First-principles data

- Ca3HfPt4 (P4/mmm): r2SCAN meta-GGA unscreened plasma energy of free electrons 4.40 eV, least unscreened plasma energy over polarisations 3.31 eV, lowest plasmon 11.03 eV, plasmonic quality −ε1/ε2 at 633 nm 0.92, sunlight absorbed by an opaque piece 33 %, daylight through a 10 nm film 38 %
- Ba3Pt2Bi7 (P2/m, monoclinic): r2SCAN+rVV10 resistivity times mean free path along worst axis 39.0 ×10⁻¹⁶ Ω m²
- TaNbCrRu (P4mm, tetragonal): r2SCAN meta-GGA calculated band gap with spin-orbit coupling 0.00 eV
- Sr2PdAu4Ga3 (P-4m2, tetragonal): r2SCAN meta-GGA states at Fermi level with spin-orbit coupling 0.39 per eV per atom